First-principles data

## the gas-phase dissociation SiH2ClBr → SiH2Br + Cl
PBE0-D3(BJ)//ωB97X-D3(BJ) results
remark: not checked against measurements
BDE at 0 K: 4.56 eV

## [Sn(H2O)5]²⁺ + C3H2O4²⁻ = [Sn(C3H2O4)(H2O)2] + 3 H2O (aqueous), ligand, in any protonation state: malonate
LC-ωPBE-D3(BJ)/SMD//B3LYP-D4 with no outer waters results
remark: the same calculation in ωB97M-V/SMD missed its lab check; the method's mean absolute error on like measurements is 8.8 log units
lg K for complex formation at 25 °C: 21.5

## Mo_4 cluster on the clean W-terminated WC(0001) surface, most stable flat-lying geometry
r2SCAN+rVV10 results
d_min(Mo-Mo) in the cluster: 2.47 Å
shortest distance to a surface W atom: 2.55 Å
Bader charge transfer from the cluster to the support (positive when the cluster loses electrons): -0.34 e
net spin magnetisation of the cluster by Hirshfeld partitioning: 0.0 μB
adhesion energy relative to the free cluster frozen in its supported geometry (positive = bound): 13.55 eV

## alpha-quartz silicon dioxide, C_O-Ga_Si complex, charge -1, spin 1, about C1 symmetry, nucleus: Ga with 3 O at 1.81 to 1.82 Å and 1 C at 1.89 Å, part of the defect, 1.89 Å from the atom with the most spin
r2SCAN on HSE06 geometries results
remark: the isotropic part lacks core polarization; in a test radical the isotropic part was over 25% off the all-electron value
⁶⁹Ga isotropic hyperfine coupling: -121 MHz
⁶⁹Ga anisotropic hyperfine parameter b (A∥ = a + 2b): -5.14 MHz

## WI adsorbed on Si-terminated tetragonal WSi2(112)
r2SCAN+rVV10//rev-vdW-DF2 results
remark: the same calculation in rev-vdW-DF2 missed its lab check
reaction energy of formation from solid tungsten, gaseous HI and gaseous H2: -1.30 eV

## an O vacancy with added 2 F near the interface of amorphous Al2O3 on amorphous InGaZnO4, 0.7 Å into the amorphous InGaZnO4 from interface 2
HISS results
remark: one site in one model; a lower structure may be missing; not checked against measurements
EB (positive = exothermic binding) from 2 atomic F, same charge +2 on both sides of the reaction: 7.50 eV
binding energy of 2 F relative to free atoms (positive = bound), with the Fermi level at the valence band maximum of amorphous InGaZnO4: 7.50 eV
Eb relative to 2 free F atoms (positive if bound), EF at midgap of a-InGaZnO4: 7.50 eV
binding energy against dissociation into 2 free F atoms (positive = bound), at EF = EC of amorphous InGaZnO4: 10.80 eV

## reduced-density amorphous InGaZnO4 (ρ = 4.75 g cm⁻³), O atom (bonded to 1 Ga and 2 Zn; 3.13 Å from the defect) at an O vacancy holding two H (charge 0; as two H on metals; the missing O was bonded to 1 In, 1 Ga and 1 Zn; nearest metals Ga at 2.0 Å, Zn at 2.2 Å, In at 2.2 Å, Ga at 3.0 Å and Zn at 3.7 Å)
r²SCAN results
remark: such values missed their lab check; a learned potential made the glass
C_Q(¹⁷O): 5.49 MHz
ηQ: 0.15

## an isolated pair of neutral K atoms, lowest electronic state found, spin-unrestricted
scalar-relativistic CCSD(T) results
remark: unlike r2SCAN's
net number of unpaired spins at a separation of 0.2 Å: 4
net number of unpaired spins at a separation of 0.25 Å: 0.00

## interstitial metal atom, Pb, in organosilicate low-k dielectric (SiCOH) with [CH3]/[Si] = 2/3, in the +2 charge state, mean over the most stable site of each cell
r²SCAN results
remark: the glass is a bond-switching model
electrons lost by Pb according to Bader charge analysis: 1.54 e
net magnetic moment (spin): 0 μB

## *N2O → *N2 + *O over Co(0001)
r2SCAN+rVV10//rev-vdW-DF2 results
remark: the same calculation in rev-vdW-DF2 missed its lab check; the top lies below the separated reactants or products
ETS − EIS, with the adsorbed reactant as initial state: -0.04 eV
TS energy vs. gas-phase reactant: -0.97 eV

## surface-fluorinated β-Ga2O3(010), 11.6 F nm⁻², reaction Ga* + 3 F* + CH3COOH(g) → Ga vacancy + GaF2(CH3COO)(g) + HF(g) at a top Ga atom (originally bonded to 3 F and 2 O), 1.37 nm² surface cell
r2SCAN+rVV10 results
remark: this method missed its lab check on which materials etch; the surface is metastable, as it has a lower form
energy change of the overall reaction per etched atom: 4.39 eV

## adsorbed Cu atom (Cu_ad) on free-standing monolayer 1T-SnS2
rev-vdW-DF2 results
remark: not checked against measurements
binding energy of the free neutral atom to the sheet (positive if bound): 2.96 eV